Calculated properties

compound  case  theory  remark  result
SiMe3(NMe2) adsorbed on bare In0.5Ga0.5As(110)  not dissociated, surface concentration 0.69E14 cm-2  r2SCAN+rVV10  the alloy is an ordered stand-in  shortest interfacial N-In bond, adsorbate N to substrate In 2.40 Å; maximum adsorption-induced Si–N bond length change 0.081 Å; maximum adsorption-induced C–N bond length change 0.031 Å; maximum adsorption-induced Si–C bond length change -0.011 Å
atomic N adsorbed on hydroxylated bixbyite In2O3(111), with 3.4 bridging OH per nm²  surface concentration 0.56E14 cm-2  r2SCAN+rVV10  the gap nearly closes, so it's sensitive to the cell and method; a bond of the surface opens  shortest interfacial N-In bond, adsorbate N to substrate In 2.19 Å; shortest interfacial N-O bond, adsorbate N to substrate O 1.32 Å
SiH3(NiPr2) adsorbate on a clean InP(110) substrate  not dissociated, surface concentration 0.68E14 cm-2  r2SCAN+rVV10  -  shortest interfacial N-In bond, adsorbate N to substrate In 2.60 Å; maximum adsorption-induced Si–N bond length change 0.069 Å; maximum adsorption-induced C–N bond length change 0.036 Å; maximum adsorption-induced Si–H bond length change -0.013 Å